Computed values

We ran DFT (PBEsol) on Y2GeSiO7 in C2/m (-2% uniaxial strain along [100]) and found that its unit-cell edge length a is 10.46 Å, its cell parameter along the b axis is 9.177 Å, its unit-cell edge length c is 6.905 Å, its density is 4.388 g/cm^3, its average nearest-neighbor distance is 1.785 Å and its minimum first-shell distance around Ge is 1.733 Å.

We ran DFT (PBE) on Ti$_{2}$Mn$_{6}$C$_{5}$ in R-3m, rhombohedral and found that its unit-cell edge length a is 5.809 Å and its unit-cell edge length c is 13.27 Å.

We ran DFT-LDA on ordered VTa$_{0.5}$Nb$_{0.5}$O$_{4}$ in C2/m, monoclinic (+1.5% (100) biaxial strain) and found that its unit-cell edge length a is 9.100 Å, its cell parameter along the b axis is 5.964 Å, its unit-cell edge length c is 4.713 Å, its density is 6.541 g/cm^3, its average nearest-neighbor distance is 1.965 Å and its minimum first-shell distance around O is 1.960 Å.

We ran DFT (PBEsol) on WHfO$_{4}$ in P4/mmm, tetragonal (+1.5% axial strain in the [001] direction) and found that its unit-cell edge length a is 3.530 Å, its unit-cell edge length c is 4.940 Å, its density is 11.50 g/cm^3, its average nearest-neighbor distance is 2.137 Å, its minimum first-shell distance around Hf is 2.181 Å and its maximum distance from Hf to its first-shell neighbors is 2.181 Å.

When ordered Sn$_{0.0625}$Ge$_{0.0625}$Si$_{0.875}$ in P-42m, tetragonal is calculated with DFT (PBEsol), the unit-cell edge length a is 5.512 Å, the unit-cell edge length c is 11.02 Å, the density is 2.900 g/cm^3 and the average nearest-neighbor distance is 2.373 Å.

We ran DFT (PBEsol) on HgCd$_{5}$Se$_{6}$ in P-3m1, trigonal (at 0.5 GPa) and found that its unit-cell edge length a is 3.965 Å, its unit-cell edge length c is 19.57 Å, its density is 7.705 g/cm^3, its average nearest-neighbor distance is 2.807 Å, its minimum first-shell distance around Se is 2.801 Å and its maximum distance from Se to its first-shell neighbors is 2.841 Å.

When HfZrTi2O8 in Pmm2 is calculated with PBE+D3(BJ), the unit-cell edge length a is 3.470 Å, the cell parameter along the b axis is 3.510 Å, the unit-cell edge length c is 10.36 Å, the density is 6.495 g/cm^3 and the average nearest-neighbor distance is 1.984 Å.

We ran DFT (PBEsol) on ordered CdS$_{0.25}$Se$_{0.5}$Te$_{0.25}$ in P3m1, trigonal (+2% (0001) biaxial strain) and found that its unit-cell edge length a is 4.418 Å, its unit-cell edge length c is 13.90 Å, its density is 5.423 g/cm^3, its average nearest-neighbor distance is 2.633 Å, its minimum first-shell distance around Se is 2.640 Å and its maximum distance from Se to its first-shell neighbors is 2.669 Å.

We ran DFT (PBE) on NbCrC$_{2}$ in R-3m, rhombohedral and found that its unit-cell edge length a is 3.102 Å, its unit-cell edge length c is 14.46 Å, its density is 6.982 g/cm^3 and its average nearest-neighbor distance is 2.135 Å.

When Ti$_{2}$SnPb$_{3}$O$_{9}$ in P4mm, tetragonal (-0.5% (001) biaxial strain) is calculated with DFT (PBEsol), the unit-cell edge length a is 3.923 Å, the unit-cell edge length c is 12.61 Å, the density is 8.387 g/cm^3, the average nearest-neighbor distance is 2.043 Å, the minimum first-shell distance around O is 1.783 Å and the maximum distance from O to its first-shell neighbors is 2.280 Å.

We ran DFT (PBE) on Sc2InGaO6 in R3 (R3 order with 100% unlike pairs) and found that its unit-cell edge length a is 5.346 Å, its unit-cell edge length c is 14.35 Å, its density is 5.196 g/cm^3 and its average nearest-neighbor distance is 2.043 Å.

When Cd$_{2}$PbF$_{6}$ in I4/mmm, tetragonal (-1.5% (001) biaxial strain) is calculated with DFT (PBE), the unit-cell edge length a is 3.903 Å, the unit-cell edge length c is 17.34 Å, the density is 6.867 g/cm^3, the average nearest-neighbor distance is 2.397 Å, the minimum first-shell distance around Pb is 2.529 Å and the maximum distance from Pb to its first-shell neighbors is 2.529 Å.